Computed values

Compound; Case; Functional; Remark; Result
low-density amorphous InGaZnO4 (4.75 g/cm³); O atom (neighbours Zn at 1.82 Å (which has 3 O), In at 2.07 Å (6 O), In at 2.12 Å (5 O)), melt-quench model no. 7, without defects, 1 eV smearing, energy calibration from the experimental ZnO peak position; LAK with a full core hole on r2SCAN geometries; "such values missed their lab check; a learned potential made the glass"; "O K-edge onset energy (σ = 0.25 Mb) 530.91 eV; center of gravity of the O K-edge absorption from 528 to 548 eV 538.55 eV; location of the 1st of 3 maxima in the O K-edge absorption cross-section 533.4 eV; position of the 2nd of 3 oxygen K-edge absorption peaks 536.5 eV; O K-edge XAS peak energy E_peak (3rd of 3) 540.7 eV"
amorphous Ga-Zn mixed oxide with a molar Ga-to-Zn ratio of 2:1; "O atom (neighbours Ga at 1.84 Å (which has 4 O), Ga at 1.89 Å (3 O), Zn at 2.05 Å (4 O); 2.44 Å from the defect) at an O vacancy (charge 0; the missing O was bonded to 2 Ga and 1 Zn; nearest metals Ga at 1.4 Å, Ga at 1.7 Å, Zn at 2.1 Å, Ga at 3.5 Å and Ga at 3.8 Å), broadening of 1 eV, energy axis shifted so the ZnO peak matches experiment"; LAK with a full core hole on r2SCAN geometries; "such values missed their lab check; a learned potential made the glass"; "O K-edge onset energy (σ = 0.25 Mb) 531.96 eV; center of gravity of the O K-edge absorption from 528 to 548 eV 538.61 eV; location of the 1st of 3 maxima in the O K-edge absorption cross-section 533.1 eV; position of the 2nd of 3 oxygen K-edge absorption peaks 537.1 eV; O K-edge XAS peak energy E_peak (3rd of 3) 543.3 eV"
amorphous In-Ga mixed oxide with a molar In-to-Ga ratio of 1:2; O atom (neighbours Ga at 1.85 Å (which has 4 O), Ga at 1.86 Å (4 O), In at 2.11 Å (5 O)), melt-quench model no. 8, without defects, 1 eV smearing, energy calibration from the experimental ZnO peak position; r2SCAN with half a core hole; "such values missed their lab check; a learned potential made the glass"; "O K-edge onset energy (σ = 0.25 Mb) 532.79 eV; center of gravity of the O K-edge absorption from 528 to 548 eV 539.11 eV; location of the 1st of 4 maxima in the O K-edge absorption cross-section 534.8 eV; position of the 2nd of 4 oxygen K-edge absorption peaks 537.3 eV; O K-edge XAS peak energy E_peak (3rd of 4) 542.2 eV; O K-edge NEXAFS peak position (4th of 4) 546.6 eV"
amorphous indium gallium zinc oxide with an atomic ratio of In:Ga:Zn = 1:1:4; O atom (neighbours Zn at 1.90 Å (which has 5 O), Zn at 1.90 Å (4 O), Zn at 1.94 Å (4 O)), melt-quench model no. 5, without defects, 1 eV smearing, energy calibration from the experimental ZnO peak position; r2SCAN with half a core hole; "such values missed their lab check; a learned potential made the glass"; "O K-edge onset energy (σ = 0.25 Mb) 531.63 eV; center of gravity of the O K-edge absorption from 528 to 548 eV 538.84 eV; location of the 1st of 2 maxima in the O K-edge absorption cross-section 535.3 eV; position of the 2nd of 2 oxygen K-edge absorption peaks 544.0 eV"
amorphous In-Zn mixed oxide with a molar In-to-Zn ratio of 1:5; O atom (neighbours Zn at 1.96 Å (which has 4 O), Zn at 1.96 Å (4 O), Zn at 2.00 Å (4 O), Zn at 2.08 Å (5 O)), melt-quench model no. 5, without defects, 1 eV smearing, energy calibration from the experimental ZnO peak position; r2SCAN with half a core hole; "such values missed their lab check; a learned potential made the glass"; "O K-edge onset energy (σ = 0.25 Mb) 531.99 eV; center of gravity of the O K-edge absorption from 528 to 548 eV 538.70 eV; location of the 1st of 2 maxima in the O K-edge absorption cross-section 535.7 eV; position of the 2nd of 2 oxygen K-edge absorption peaks 542.9 eV"
amorphous indium gallium zinc oxide with an atomic ratio of In:Ga:Zn = 4:1:1; O atom (neighbours Zn at 1.98 Å (which has 4 O), In at 2.05 Å (6 O), In at 2.13 Å (5 O)), melt-quench model no. 5, without defects, 1 eV smearing, energy calibration from the experimental ZnO peak position; r2SCAN with half a core hole; "such values missed their lab check; a learned potential made the glass"; "O K-edge onset energy (σ = 0.25 Mb) 531.19 eV; center of gravity of the O K-edge absorption from 528 to 548 eV 538.49 eV; location of the 1st of 3 maxima in the O K-edge absorption cross-section 532.9 eV; position of the 2nd of 3 oxygen K-edge absorption peaks 538.6 eV; O K-edge XAS peak energy E_peak (3rd of 3) 541.9 eV"
amorphous indium gallium zinc oxide with an atomic ratio of In:Ga:Zn = 3:2:1; O atom (neighbours In at 2.05 Å (which has 4 O), In at 2.11 Å (6 O), In at 2.28 Å (6 O)), melt-quench model no. 5, without defects, 1 eV smearing, energy calibration from the experimental ZnO peak position; r2SCAN with half a core hole; "such values missed their lab check; a learned potential made the glass"; "O K-edge onset energy (σ = 0.25 Mb) 530.97 eV; center of gravity of the O K-edge absorption from 528 to 548 eV 537.86 eV; location of the 1st of 2 maxima in the O K-edge absorption cross-section 532.9 eV; position of the 2nd of 2 oxygen K-edge absorption peaks 538.0 eV"
amorphous In-Zn mixed oxide with a molar In-to-Zn ratio of 1:3; O atom (neighbours Zn at 1.93 Å (which has 4 O), Zn at 1.98 Å (4 O), Zn at 2.03 Å (4 O), In at 2.25 Å (5 O)), melt-quench model no. 7, without defects, 1 eV smearing, energy calibration from the experimental ZnO peak position; LAK with a full core hole on r2SCAN geometries; "such values missed their lab check; a learned potential made the glass"; "O K-edge onset energy (σ = 0.25 Mb) 531.92 eV; center of gravity of the O K-edge absorption from 528 to 548 eV 538.33 eV; location of the 1st of 5 maxima in the O K-edge absorption cross-section 534.4 eV; position of the 2nd of 5 oxygen K-edge absorption peaks 536.2 eV; O K-edge XAS peak energy E_peak (3rd of 5) 539.2 eV; O K-edge NEXAFS peak position (4th of 5) 544.5 eV"
amorphous Ga-Zn mixed oxide with a molar Ga-to-Zn ratio of 1:1; O atom (neighbours Ga at 1.81 Å (which has 4 O), Zn at 1.88 Å (4 O), Zn at 1.96 Å (4 O)), melt-quench model no. 5, without defects, 1 eV smearing, energy calibration from the experimental ZnO peak position; r2SCAN with a full core hole; "such values missed their lab check; a learned potential made the glass"; "O K-edge onset energy (σ = 0.25 Mb) 532.42 eV; center of gravity of the O K-edge absorption from 528 to 548 eV 538.70 eV; photon energy at the only peak of the oxygen K-edge X-ray absorption spectrum 537.0 eV"
amorphous In-Ga mixed oxide with a molar In-to-Ga ratio of 3:1; "O atom (of a hydroxyl; neighbours In at 2.16 Å (which has 5 O), In at 2.36 Å (7 O), In at 2.47 Å (6 O); H at 0.979 Å; 0.98 Å from the defect) at interstitial H (charge +1; as a hydroxyl; nearest metals In at 2.7 Å, In at 2.7 Å, In at 2.8 Å, In at 2.9 Å and In at 3.0 Å), broadening of 1 eV, energy axis shifted so the ZnO peak matches experiment"; LAK with a full core hole on r2SCAN geometries; "such values missed their lab check; a learned potential made the glass; includes a lasting rearrangement of the glass"; "O K-edge onset energy (σ = 0.25 Mb) 533.45 eV; center of gravity of the O K-edge absorption from 528 to 548 eV 539.04 eV; location of the 1st of 3 maxima in the O K-edge absorption cross-section 535.4 eV; position of the 2nd of 3 oxygen K-edge absorption peaks 537.9 eV; O K-edge XAS peak energy E_peak (3rd of 3) 546.6 eV"
amorphous In-Ga-Zn oxide (In:Ga:Zn = 1:2:1); O atom (neighbours Ga at 1.84 Å (which has 4 O), Ga at 1.88 Å (5 O), In at 2.18 Å (5 O)), defect-free, quenched sample 5, 1 eV broadening, energy scale calibrated to ZnO's measured peak; r2SCAN with half a core hole; "such values missed their lab check; a learned potential made the glass"; "O K-edge onset energy (σ = 0.25 Mb) 531.98 eV; center of gravity of the O K-edge absorption from 528 to 548 eV 539.01 eV; location of the 1st of 3 maxima in the O K-edge absorption cross-section 536.0 eV; position of the 2nd of 3 oxygen K-edge absorption peaks 538.1 eV; O K-edge XAS peak energy E_peak (3rd of 3) 545.6 eV"
amorphous indium gallium zinc oxide with an atomic ratio of In:Ga:Zn = 5:1:6; "O atom (of a hydroxyl; neighbours In at 2.18 Å (which has 5 O), In at 2.26 Å (6 O), In at 2.26 Å (6 O); H at 1.032 Å; 1.03 Å from the defect) at interstitial H (charge +1; as a hydroxyl; nearest metals In at 2.4 Å, Zn at 2.5 Å, In at 2.6 Å, In at 2.7 Å and In at 3.0 Å), broadening of 1 eV, energy axis shifted so the ZnO peak matches experiment"; LAK with a full core hole on r2SCAN geometries; "such values missed their lab check; a learned potential made the glass"; "O K-edge onset energy (σ = 0.25 Mb) 532.61 eV; center of gravity of the O K-edge absorption from 528 to 548 eV 539.72 eV; location of the 1st of 3 maxima in the O K-edge absorption cross-section 533.7 eV; position of the 2nd of 3 oxygen K-edge absorption peaks 536.0 eV; O K-edge XAS peak energy E_peak (3rd of 3) 538.6 eV"